We ran r2SCAN on Mg₃VN₃ [Cmcm, no. 63] and found that its calculated density is 3.31 g/cc.